Q: What does HSE06 give for a sheet of Janus SnSSe in P3m1 (4 layers) (remark: doubtful)?
A: The ionization energy is 6.0 eV.

Task: estimate the HSE06@PBE result for a (110)-oriented c-boron nitride surface (film thickness 3.8 Å).
Answer: ionization energy 7.2 eV

In the lab, GaS (P63/mmc) shows an ionisation energy of 6.5 eV.
Q: What does PBE+D3(BJ) give for a sheet of GaS in R3m (2 layers)?
A: The ionization energy is 6.0 eV.

Task: estimate the r2SCAN result for a (11-20)-oriented CaGeSi surface in R3m, no. 160 (film thickness 9.8 Å).
Answer: ionization energy 3.3 eV

Task: estimate the PBEsol result for a (100)-oriented surface of InGaN2 (indium gallium nitride) in Pmn2_1, no. 31 (film thickness 6.8 Å).
Answer: ionization energy 5.6 eV

Task: estimate the HSE06 result for a (110) thin film of MgO (magnesium monoxide) (thickness: approx. 10 Å).
Answer: ionization energy 5.7 eV

Task: estimate the HSE06@PBE result for the (100) surface of HfO2 in Pca21 (10.4 Å film).
Answer: ionization energy 8.4 eV

Task: estimate the HSE06 result for a (110)-oriented surface of SnGe (tin germanide) in F-43m, no. 216 (8.7-Å-thick slab passivated with hydrogen).
Answer: ionization energy 4.8 eV

Q: What does HSE06@PBE give for the (11-20) surface of InGaAlN3 in P3m1 (8.2 Å film)?
A: The ionization energy is 6.1 eV.

Q: What does HSE06 give for a (001) thin film of TiO2 (titanium(IV) oxide) (around 9 angstroms thick, outermost oxygen swapped out for selenium)?
A: The ionization energy is 7.3 eV.

Task: estimate the HSE06 result for a free-standing 2D crystal of O1-nickel(IV) oxide (layer count 3).
Answer: ionization energy 9.4 eV

Task: estimate the PBEsol+D3 result for a (100)-oriented Al2NP surface in P-4m2, no. 115 (film thickness 5.3 Å).
Answer: ionization energy 4.6 eV

Q: What does HSEsol give for a free-standing 2D crystal of Hf2TiSnS8 (hafnium titanium tin sulfide)?
A: The ionization energy is 6.9 eV.

Task: estimate the r2SCAN+rVV10 result for the (11-20) surface of BaCO3 in R3m (10.8 Å film).
Answer: ionization energy 5.4 eV

Experimentally, In2O3 (Ia-3) has an ionisation energy of 8.15 eV.
Q: What does PBEsol give for a (0001)-oriented corundum-type diindium trioxide surface in R-3c, no. 167 (film thickness 7.3 Å)?
A: The ionization energy is 6.8 eV.

Q: What does r2SCAN+rVV10 give for a (11-20)-oriented surface of Al2CO (aluminium monoxycarbide) in P-6m2, no. 187 (film thickness 5.2 Å)?
A: The ionization energy is 5.0 eV.

Q: What does r2SCAN+D3(BJ) give for a sheet of InTe in R3m (1 layer)?
A: The ionization energy is 5.7 eV.

Q: What does PBE give for a (001)-oriented surface of NaSb (sodium antimonide) in P2_1/c, no. 14 (film thickness 5.6 Å)?
A: The ionization energy is 3.6 eV.

Q: What does RPBE give for a (0001)-oriented surface of CaMg2Sb2 (calcium magnesium antimonide) in P-3m1, no. 164 (film thickness 15.2 Å)?
A: The ionization energy is 3.9 eV.

Task: estimate the PBE+D3(BJ) result for a free-standing 2D crystal of MoSSe in P-3m1, no. 164 (layer count 2).
Answer: ionization energy 5.8 eV

Q: What does PBEsol give for the (001) surface of MgSiO3 in Pnma (9.7 Å film)?
A: The ionization energy is 6.7 eV.

Experimentally, GaP (F-43m) has an ionisation energy of 5.86 eV.
Task: estimate the HSE06@PBE result for the (10-10) surface of wurtzite GaP in P63mc (6.7 Å film).
Answer: ionization energy 5.8 eV

Q: What does r2SCAN+D4 give for a (11-20)-oriented surface of Mg3ZnO4 (magnesium zinc oxide) in P3m1, no. 156 (film thickness 6.6 Å)?
A: The ionization energy is 5.7 eV.

Task: estimate the PBEsol result for the (11-20) surface of LiAgCl2 in R-3m (7.4 Å film).
Answer: ionization energy 5.9 eV

Task: estimate the LDA result for a (11-20)-oriented Al2CTe surface in R3m, no. 160 (film thickness 5.4 Å).
Answer: ionization energy 4.6 eV

Task: estimate the HSE06@PBE result for a (11-20)-oriented surface of Ga2AlAs3 (gallium aluminum arsenide) in P3m1, no. 156 (film thickness 6.1 Å).
Answer: ionization energy 5.5 eV

Q: What does HSE06 give for a (010)-oriented surface of Si2N2O (disilicon dinitride oxide) in Cmc2_1, no. 36 (film thickness 8.3 Å)?
A: The ionization energy is 7.5 eV.

Task: estimate the WC result for a (010)-oriented surface of KNa2Cl3 (potassium sodium chloride) in Immm, no. 71 (film thickness 14.8 Å).
Answer: ionization energy 6.2 eV

Q: What does PBE+D3(BJ) give for a free-standing 2D crystal of MgCd2Cl6 (magnesium cadmium chloride) in P-31m, no. 162 (thickness 1 layer)?
A: The ionization energy is 8.0 eV.

Q: What does SCAN give for a free-standing 2D crystal of WS2 (tungsten(IV) sulfide)?
A: The ionization energy is 5.9 eV.

Experimentally, ZnO (P63mc) has an ionisation energy of 7.82 eV (photoemission threshold).
Task: estimate the HSE06@PBE result for the (110) surface of ZnO in F-43m (9.7 Å film).
Answer: ionization energy 7.4 eV

Q: What does HSE06+D3(BJ) give for a (11-20)-oriented GaInPSb surface in R3m, no. 160 (film thickness 8.5 Å)?
A: The ionization energy is 5.2 eV.